formula  symmetry  theory  DOS near E_F (about ±0.4 eV) [states/eV per atom]
cubic Au1 Ni3 O1  Pm-3m, No. 221  r2SCAN+rVV10  1.227